Computed values

| Formula | Space group | System | Functional | Result |
|---|---|---|---|---|
| 4H-SiC | P6_3mc | sulfur-vacancy pair (SC–VSi), 4H polytype, charge -1, spin 1/2, on the hexagonal site of C and the quasi-cubic site of Si, about C1 symmetry, nucleus: C with 4 Si at 1.87 to 1.91 Å, 2.91 Å from the atom with the most spin | PBEsol on HSE06 geometries | A_iso(¹³C) 12.6 MHz; dipolar part of the ¹³C hyperfine interaction, (A∥ − A_iso)/2 4.81 MHz; local spin population from Voronoi analysis 0.044 electrons |
| C | Fd-3m | magnesium-tin pair (MgC–SnC), charge -1, spin 1/2, about C1 symmetry, nucleus: C with 4 C at 1.45 to 1.55 Å, 4.37 Å from the atom with the most spin | HSE06 hybrid DFT | A_iso(¹³C) 19.5 MHz; dipolar part of the ¹³C hyperfine interaction, (A∥ − A_iso)/2 1.41 MHz; local spin population from Voronoi analysis 0.015 electrons; s-projected spin magnetization within the atom's PAW sphere 0.003 electrons; p-projected spin magnetization within the atom's PAW sphere 0.005 electrons |